r²SCAN run on Ga6AsP4Sb (P1) (remark: doubtful) finished: electron effective mass m* = 0.24 m₀
MS1 run on GaAl2PSb2 (Imm2) finished: electron effective mass m* = 0.20 m₀
HISS run on TeSe2 (C2), two-dimensional crystal, thickness of 5 layers finished: electron effective mass m* = 0.51 m₀
HSE run on AgCuIn2Te4 (I-42m) finished: electron effective mass m* = 0.07 m₀
vdW-DF-cx run on FrCsKNbO4 (I-4) finished: electron effective mass m* = 0.48 m₀
r2SCAN+D3(BJ)-ATM+SOC run on SnPtS4 (P2/m) finished: electron effective mass m* = 0.55 m₀
r²SCAN run on CsRbK2Lu4P4O2 (Amm2) finished: electron effective mass m* = 0.36 m₀
GGA-PBEsol run on hexagonal YGaO3 (P6_3cm) finished: electron effective mass m* = 0.39 m₀
HSE06+D3(BJ) run on HfSnPtSe6 (R3), two-dimensional crystal, thickness of 3 layers finished: electron effective mass m* = 1.36 m₀
r²SCAN run on Cu2MnSiS4 (I-42m) finished: electron effective mass m* = 1.94 m₀
GGA-PBEsol run on Mg2TaN3 (C2/c) finished: electron effective mass m* = 0.58 m₀
GAM run on BaTa2O6 (P-31m) (remark: doubtful) finished: electron effective mass m* = 7.70 m₀
HSE run on MoInO4 (Cmmm) (remark: doubtful) finished: electron effective mass m* = 1.27 m₀
GGA-PBEsol run on Sr5N2S2 (C2/m) finished: electron effective mass m* = 0.28 m₀
GGA-PBEsol run on KMgSbBr6 (P312) (remark: doubtful) finished: electron effective mass m* = 1.00 m₀
rVV10 run on Bi2O2BrI (P4mm) finished: electron effective mass m* = 0.34 m₀